DFT results

r2SCAN+rVV10 gives the reaction SiF4(g) → SiF3* + F* (dissociative adsorption) at two bonded surface atoms (bare Si and bare Si) on otherwise passivated Si(110):H surface (periodic cell with a 1.25 nm² cross section) (remark: so low a frequency is only rough) a lower bound on the imaginary frequency of the transition state of 132 cm⁻¹.
r2SCAN+rVV10 predicts that the reaction O-H* + SiHCl3 → O-SiCl3* + H2 on amorphous SiO2 film surface with an areal OH density of 4.1/nm² (lateral cell area: 1.45 nm²) (remark: one patch of a glass that a learned potential made; the slab has a lower form) has a lower bound on the imaginary frequency of the transition state of 145 cm⁻¹.